Simulation summary

F₈HfSi (Cccm) by r2SCAN+rVV10 -> crystal density 4.70 g cm⁻³, energy above the convex hull of competing phases 59 meV atom⁻¹, E_coh per atom 5.56 eV/atom
B₁₄Ca₂Hf₇O₄₂Sr₅ (P-1) by PBE0 -> computed energy gap including spin-orbit interaction 7.83 eV, crystal density 5.15 g cm⁻³, energy above the convex hull of competing phases 4 meV atom⁻¹
AlBe₂LiO₄ (P3m1) by HSE -> computed band gap 8.89 eV
V2NiCuSi2 (Pmn21) by r²SCAN -> largest atomic magnetic moment 1.00 μ_B, net magnetization 0.00 T, absolute DOS spin polarization at EF 0.00 %, energy gain of the FM state over the most stable alternative spin configuration -15 meV per magnetic atom
AsFO₄V (P2/c) by r2SCAN+U+rVV10 -> net magnetic moment μ 0.00 μB per atom
CuSi₂W (P2₁) by r²SCAN -> E_form 0.01 eV/atom
CoF₆Ru (P-1) by r2SCAN+U+rVV10 -> elastic shear modulus 27 GPa, tensile modulus 68 GPa
Al₂Cr₃V (P-3m1), double counting: fixed, bands: r2scan, kelvin: 600 by r2SCAN+DMFT at 600 K with a fixed double counting -> magnetic-ion contribution to the states at the poorer edge of the DMFT gap (0 if there is no gap or a wide band sets it) 0.00 %
Ba2ZrMoO6 (P4/mmm) by r2SCAN+U -> crystal density 6.51 g cm⁻³, energy above the convex hull of competing phases 5 meV atom⁻¹
(112)-oriented MgN₂O₄Zr₃ surface (P1) by r²SCAN -> surface energy γ 1.56 J/m^2
Ba₃P₄Ru₂ (C2/c) by r²SCAN -> average volume per atom 26.2 Å^3/atom
BaCrHfO₆ (P2₁/m) by r²SCAN -> crystal density 4.97 g cm⁻³, energy above the convex hull of competing phases 194 meV atom⁻¹, E_coh per atom 6.01 eV/atom
As₄Ba₂Fe₃Ir (P4/nmm) by r2SCAN+DMFT at 600 K with a fixed double counting -> magnetic-ion contribution to the states at the poorer edge of the DMFT gap (0 if there is no gap or a wide band sets it) 0.00 %
NiPd₃Sr₂ (R-3m), double counting: fixed, bands: r2scan, kelvin: 600 by r2SCAN+DMFT at 600 K with a fixed double counting -> magnetic-ion contribution to the states at the poorer edge of the DMFT gap (0 if there is no gap or a wide band sets it) 0.00 %
AlO₅Sr₂Y (P2₁/c) by r²SCAN -> E_form -3.35 eV/atom
BiCuSb₂ (P3) by r2SCAN+rVV10 -> E_form 0.01 eV/atom